First-principles data

A neutral Al vacancy (site 1 of 3) in LaY2Al9 [C2/m] (36-atom cell, from the pure elements) was studied in r2SCAN, where its formation energy equals 1.63 eV.
Within vdW-DF-C09, a neutral Si vacancy (V_Si) in Ba2SiS4 (barium orthothiosilicate) [P21/m, monoclinic] (28-atom simulation cell, with respect to the elemental phases) (remark: doubtful: it includes the strain energy of another functional's geometry) is found to have a formation energy of 4.72 eV.
A neutral Cu vacancy (V_Cu) (site 1 of 2) in Cu6AuMn [P-6m2, hexagonal] (24-atom simulation cell, with respect to the elemental phases) was studied in HSE06 (remark: not the ground state; doubtful: it includes the strain energy of another functional's geometry), where its formation energy equals 0.80 eV.
A neutral Ag vacancy (V_Ag) in CuAg2Mg4 [R-3m, rhombohedral] (28-atom simulation cell, with respect to the elemental phases) was studied in PET-OMAD-S (machine-learned potential), where its formation energy equals 0.87 eV.
Within r2SCAN, a neutral Al antisite on the Pd site (Al_Pd) in AlInAu2Pd2Ti2 [P-4m2, tetragonal] (32-atom simulation cell, with respect to the elemental phases) is found to have a formation energy of 1.24 eV.
A neutral Ru antisite on the B site (Ru_B) in Ru3TaB [Pm-3m, cubic] (40-atom simulation cell, with respect to the elemental phases) was studied in PET-OMat-S (machine-learned potential), where its formation energy equals 6.69 eV.
Within HSE06, a neutral Mg antisite on the Zn site (Mg_Zn) in ordered Mg0.875Zn0.125 [P3m1, trigonal] (in the magnesium-rich limit, using a cell of 72 atoms) (remark: doubtful: it includes the strain energy of another functional's geometry) is found to have a formation energy of 0.05 eV.
A neutral Si vacancy (site 10 of 12) in Si6C [R3m] (42-atom cell, Si-rich) was studied in r2SCAN, where its formation energy equals 2.79 eV.
Within LDA, a neutral F vacancy (4-fold site) in CsRbTeF6 [P3] (27-atom cell, from the pure elements) (remark: doubtful: it includes the strain energy of another functional's geometry) is found to have a formation energy of 3.97 eV.
A neutral Ga vacancy (V_Ga) in Al2GaP3 [P63mc, hexagonal] (36-atom simulation cell, with respect to the elemental phases) was studied in SevenNet-0+D3(BJ) (machine-learned potential), where its formation energy equals 3.03 eV.
Within HSE06, the neutral H interstitial (H_i) in HfBaSe3 [Cmcm, orthorhombic] (30-atom simulation cell, with respect to the elemental phases) (remark: doubtful: it includes the strain energy of another functional's geometry) is found to have a formation energy of 1.09 eV.
Within PET-OMat-S (machine-learned potential), a neutral Mo antisite on the Co site (Mo_Co) in AlCo2Mo [Fm-3m, cubic] (32-atom simulation cell, with respect to the elemental phases) is found to have a formation energy of 0.45 eV.
A neutral Fr vacancy (V_Fr) in Na2FrP [Pmmn, orthorhombic] (32-atom simulation cell, with respect to the elemental phases) was studied in r2SCAN, where its formation energy equals 1.57 eV.
A neutral Se antisite on the Te site (Se_Te) in Zn2Hg2Se3Te [P-4m2, tetragonal] (32-atom simulation cell, with respect to the elemental phases) was studied in HSE06 (remark: doubtful: it includes the strain energy of another functional's geometry), where its formation energy equals -0.25 eV.
Within HSE06, a neutral O vacancy (V_O) (7-fold site) in PdK2O2 [Cmc21, orthorhombic] (30-atom simulation cell, with respect to the elemental phases) (remark: doubtful: it includes the strain energy of another functional's geometry) is found to have a formation energy of 3.40 eV.
A neutral Zr antisite on the Hf site (Zr_Hf) (site 2 of 2) in TiZrHf4N6 [P3, trigonal] (36-atom simulation cell, with respect to the elemental phases) was studied in r2SCAN, where its formation energy equals -0.03 eV.
Within r2SCAN, a neutral In vacancy (V_In) (site 1 of 2) in In4TlI5 [Immm, orthorhombic] (30-atom simulation cell, with respect to the elemental phases) is found to have a formation energy of 0.69 eV.
Within r²SCAN+SOC, a neutral Cu antisite on the Al site (Cu_Al) in AlCu2Pt [C2/m, monoclinic] (36-atom simulation cell, with respect to the elemental phases) (remark: doubtful: it includes the strain energy of another functional's geometry) is found to have a formation energy of 1.04 eV.
Within r2SCAN, a neutral Cu antisite on the Ga site (Cu_Ga) in Ga2ZnCuLa [I-4m2, tetragonal] (25-atom simulation cell, with respect to the elemental phases) is found to have a formation energy of 1.10 eV.
Within HSE06, a neutral C interstitial in V5Al2C3 [R-3m] (40-atom cell, from the pure elements) (remark: doubtful: it includes the strain energy of another functional's geometry) is found to have a formation energy of 1.99 eV.
Within r²SCAN+SOC, a neutral Te vacancy (V_Te) (next to 2 Hg and 2 Zn) in Zn2HgPbTe4 [Pmm2, orthorhombic] (32-atom simulation cell, with respect to the elemental phases) (remark: doubtful: it includes the strain energy of another functional's geometry) is found to have a formation energy of 2.07 eV.
Within PBEsol, a neutral N interstitial in MnPd14Ga [P4/mmm] (32-atom cell, from the pure elements) is found to have a formation energy of 0.99 eV.
Within r2SCAN, a neutral Al antisite on the Sb site (Al_Sb) (site 6 of 7) in Al2Ga5Sb7 [R3m, rhombohedral] (42-atom simulation cell, with respect to the elemental phases) (remark: doubtful) is found to have a formation energy of 1.88 eV.
A neutral B interstitial in La3Rh9B2Ge [P-3m1] (30-atom cell, from the pure elements) was studied in SevenNet-l3i5 (machine-learned potential) (remark: doubtful: it relaxed to a cell whose proportions differ from the given one's by over 8%), where its formation energy equals 0.62 eV.
Within PBEsol, a neutral Si vacancy (V_Si) (next to 4 Ge) in Ge10Si3C3 [P3m1, trigonal] (48-atom simulation cell, with respect to the elemental phases) (remark: doubtful: a label or description may not fit the structure that was computed) is found to have a formation energy of -0.16 eV.
A neutral Ir vacancy (V_Ir) in CuIrLa [C2/m, monoclinic] (36-atom simulation cell, with respect to the elemental phases) was studied in PBEsol, where its formation energy equals 2.13 eV.
A neutral Sb vacancy (V_Sb) (site 1 of 5) in Al4Ga2AsSb5 [C2, monoclinic] (36-atom simulation cell, with respect to the elemental phases) was studied in mBEEF (remark: doubtful: it includes the strain energy of another functional's geometry), where its formation energy equals 3.74 eV.
Within r2SCAN, a neutral Ta vacancy (site 3 of 3) in Ta5WAl2C4 [P-3m1] (48-atom cell, from the pure elements) is found to have a formation energy of 4.59 eV.
Within PET-OMat-S (machine-learned potential), a neutral Al vacancy (V_Al) in AlCu3Ti2 [P63/mmc, hexagonal] (36-atom simulation cell, with respect to the elemental phases) is found to have a formation energy of 2.34 eV.
Within r²SCAN+D4, a neutral Sr interstitial in SrLaAs2O8 [I-4] (24-atom cell, from the pure elements) is found to have a formation energy of -5.15 eV.
A neutral Cd interstitial in Pb2CdSSe2 [Imm2] (30-atom cell, from the pure elements) was studied in HSE06 (remark: doubtful: it includes the strain energy of another functional's geometry), where its formation energy equals 1.92 eV.
A neutral Si vacancy (V_Si) (site 2 of 3) in LaSrSi3 [Cmcm, orthorhombic] (30-atom simulation cell, with respect to the elemental phases) was studied in r2SCAN, where its formation energy equals 0.09 eV.